When gaseous IrO(OH) (name: hydroxooxoiridium) is calculated with ωB97X-D3(BJ), the harmonic wavenumber (mode 1 of 6 in ascending order) is 53 cm-1, the harmonic wavenumber (mode 2 of 6 in ascending order) is 477 cm-1, the harmonic wavenumber (mode 3 of 6 in ascending order) is 494 cm-1, the harmonic wavenumber (mode 4 of 6 in ascending order) is 835 cm-1, the harmonic wavenumber (mode 5 of 6 in ascending order) is 1127 cm-1 and the harmonic wavenumber (mode 6 of 6 in ascending order) is 3957 cm-1. We ran r2SCAN+rVV10 on a gain peak (mostly the Si-H stretch of SiH2 bonded to Ge and Si) in the infrared difference spectrum (after less before, reacting groups only, field normal to the surface, 20 cm-1 line width) of the step Si2H6(g) → Si2H5* + H* (at two bonded surface atoms (bare Ge and bare Ge)) on otherwise H-covered Ge(110) (1.4 nm² cell) (remark: the product may have lower forms) and found that its harmonic wavenumber is 2163 cm-1. We ran DFT (PBEsol) on the band of the O-H stretch of weakly hydrogen-bonded OH bonded to Si (the lower in wavenumber of 2 such; one mode per cell) at the reacting site after the step O-H* + HfBr4 → O-HfBr3* + HBr on alpha-cristobalite SiO$_{2}$ (101) surface carrying 4.9 × 10¹⁴ single silanols/cm² (1.6 nm² cell) (remark: such values missed their lab check in r2SCAN+rVV10; the product may have lower forms) and found that its harmonic wavenumber is 3428 cm-1. We ran rev-vdW-DF2 on the band of the bend of NH bonded to two Si (mixed with the wag of NH2 bonded to Si; the lower in wavenumber of 2 such; one mode per cell) at the reacting site after the step N-H* + MoCl5 → N-MoCl4* + HCl on β-Si$_{3}$N$_{4}$(0001) with 6.0 NH$_{2}$/nm² and 6.0 NH/nm² (1.5 nm² cell) (remark: such values missed their lab check in r2SCAN+rVV10; the product may have lower forms; less sure, as it couples to atoms that were held) and found that its harmonic wavenumber is 701 cm-1. We ran rev-vdW-DF2 on the band of the antisymmetric C-H stretch of CH3 bonded to N (the higher in wavenumber of 2 such; one mode per cell) at the reacting site after the step SiMe3(NMe2) → SiMe3* + NMe2* on bare monoclinic HfO2(-111) (1.3 nm² cell) (remark: such values missed their lab check in r2SCAN+rVV10; the product may have lower forms) and found that its harmonic wavenumber is 2987 cm-1. When a loss peak (mostly the antisymmetric C-H stretch of CH3 bonded to Si) in the infrared difference spectrum (after less before, reacting groups only, field normal to the surface, 20 cm-1 line width) of the step Cl* + SiMe3* → SiMe3Cl (earlier: SiMe3Cl dissociates at its bond to Cl) on bare Ru(0001) (1.0 nm² cell) is calculated with r2SCAN+rVV10 (remark: such values missed their lab check in r2SCAN+rVV10; the product may have lower forms), the harmonic wavenumber is 3084 cm-1. When the band of the twist of SiH2 bonded to Cl and Sn (one mode per cell) at the reacting site after the step SiH2Cl2(g) → SiH2Cl* + Cl* (at the two atoms of one dimer (bare Si and bare Sn)) on Si(001)-2×1 with all other surface sites capped by H (2.4 nm² cell) is calculated with r2SCAN+rVV10 (remark: the product may have lower forms), the harmonic wavenumber is 682 cm-1 and the harmonic wavenumber with D in place of H is 491 cm-1. We ran ωB97X-D3(BJ) on gaseous CFBr2⁻ (singlet, anion of: dibromofluoromethyl radical) and found that its harmonic wavenumber (mode 1 of 6 in ascending order) is 124 cm-1, its harmonic wavenumber (mode 2 of 6 in ascending order) is 214 cm-1, its harmonic wavenumber (mode 3 of 6 in ascending order) is 282 cm-1, its harmonic wavenumber (mode 4 of 6 in ascending order) is 489 cm-1, its harmonic wavenumber (mode 5 of 6 in ascending order) is 525 cm-1 and its harmonic wavenumber (mode 6 of 6 in ascending order) is 978 cm-1. When C on Si's site next to P on Si's site in 4H-SiC (space group P63mc) (4H polytype, charge +1, C1 symmetry, local vibrational mode: the 7th highest of 7, in a phonon gap) is calculated with r2SCAN meta-GGA (remark: its lab check passed, but had no case like this), the harmonic wavenumber is 645 cm-1 and the harmonic wavenumber (¹³C in place of ¹²C at the defect's C) is 644 cm-1. When the hydrogen-fluorine pair (H$_\text{i}$–F$_\text{O}$) in ordered Hf$_{0.5}$Zr$_{0.5}$O$_{2}$ (space group Pc) (polar orthorhombic phase, Hf and Zr in alternate (001) planes, charge -2, at a 3-fold site of O, C1 symmetry, local vibrational mode: the 2nd highest of 3) is calculated with r2SCAN meta-GGA, the harmonic wavenumber is 1290 cm-1, the harmonic wavenumber (96-site cell, one k-point) is 1307 cm-1 and the harmonic wavenumber (D in place of the defect's H) is 932 cm-1. When the band of the bend of OH bonded to two Al (the 3rd highest in wavenumber of 3 such; one mode per cell) at the reacting site before the step O-H* + MoOCl4 → O-MoOCl3* + HCl on hydroxylated α-Al$_{2}$O$_{3}$(0001) surface with 15.3 bridging OH groups per nm² (1.4 nm² cell) is calculated with DFT (PBEsol) (remark: such values missed their lab check in r2SCAN+rVV10; less sure, as it couples to atoms that were held), the harmonic wavenumber is 729 cm-1. We ran PBEsol at r2SCAN's lattice on Li on Ga's site next to interstitial Li in wurtzite GaN (space group P63mc) (charge -1, Cs symmetry, local vibrational mode: the 2nd highest of 9 found about its light atoms, mainly a stretch of N-Li) (remark: further local modes may be missing; may lie within the host's longitudinal optical band) and found that its harmonic wavenumber is 750 cm-1. We ran RPBE at r2SCAN's lattice on a substitutional silicon impurity at the yttrium site (SiY) in cubic O$_{3}$Y$_{2}$ (charge -1, C1 symmetry, local vibrational mode: the highest of 3) (remark: its lab check passed, but had no case like this) and found that its harmonic wavenumber is 737 cm-1. When the hydrogen-vacancy pair (H$_\text{i}$–Va$_\text{In}$) in bixbyite In$_{2}$O$_{3}$ (space group Ia$\bar{3}$) (charge -2, C1 symmetry, local vibrational mode: the 2nd highest of 3, a bend or wag of H across its bond to O) is calculated with RPBE at r2SCAN's lattice, the harmonic wavenumber is 1023 cm-1. When the band of the scissor of NH2 bonded to Al (the higher in wavenumber of 2 such; 2 modes per cell) on AlN(0001), with NH2 on three in four of the top Al atoms and NH3 on the rest (1.0 nm² cell) is calculated with rev-vdW-DF2 (remark: the slab has an unscreened polarization field), the harmonic wavenumber (intensity-weighted mean) is 1548 cm-1. When the oxygen-titanium pair (O$_\text{i}$–Ti$_\text{Zr}$) in monoclinic O$_{2}$Zr (space group P2$_{1}$/c) (charge 0, C1 symmetry, local vibrational mode: the only one, mainly a stretch of O-O) is calculated with HSE06 at r2SCAN's lattice (remark: its lab check passed, but had no case like this; the structure may be metastable in r2SCAN), the harmonic wavenumber is 985 cm-1. When gaseous CI2 (name: diiodomethylene) is calculated with ωB97X-D3(BJ), the harmonic wavenumber (mode 1 of 3 in ascending order) is 132 cm-1, the harmonic wavenumber (mode 2 of 3 in ascending order) is 514 cm-1 and the harmonic wavenumber (mode 3 of 3 in ascending order) is 669 cm-1. When gaseous MoOS2⁻ (doublet, anion of: oxodisulfidomolybdenum) is calculated with ωB97X-D3(BJ), the harmonic wavenumber (mode 1 of 6 in ascending order) is 46 cm-1, the harmonic wavenumber (mode 2 of 6 in ascending order) is 159 cm-1, the harmonic wavenumber (mode 3 of 6 in ascending order) is 263 cm-1, the harmonic wavenumber (mode 4 of 6 in ascending order) is 515 cm-1, the harmonic wavenumber (mode 5 of 6 in ascending order) is 571 cm-1 and the harmonic wavenumber (mode 6 of 6 in ascending order) is 997 cm-1. When a vacancy of Ga next to interstitial H in β-Ga2O3 (space group C2/m) (charge -2, at a 4-fold site of Ga, 4-fold site of Ga and a 4-fold site of Ga, C1 symmetry, local vibrational mode: the highest of 2, mainly a stretch of O-H) is calculated with r2SCAN meta-GGA, the harmonic wavenumber is 3619 cm-1, the harmonic wavenumber (D in place of the defect's H) is 2634 cm-1 and the harmonic wavenumber (¹⁸O in place of ¹⁶O at an O 0.97 Å from the defect's H) is 3607 cm-1. We ran RPBE at r2SCAN's lattice on the nitrogen-fluorine pair (NO–FO) in wurtzite OZn (space group P6$_{3}$mc) (charge 0, Cs symmetry, local vibrational mode: the 2nd highest of 4) (remark: its lab check passed, but had no case like this) and found that its harmonic wavenumber (72-site cell, one k-point) is 652 cm-1. When the vacancy-silicon pair (VZn–SiGa) in indium gallium zinc oxide (InGaZnO$_{4}$) (space group P2/m) (Ga and Zn ordered in rows, charge -1, C1 symmetry, local vibrational mode: the 3rd highest of 4, mainly a stretch of O-Si) is calculated with HSE06 at r2SCAN's lattice (remark: its lab check passed, but had no case like this), the harmonic wavenumber is 819 cm-1.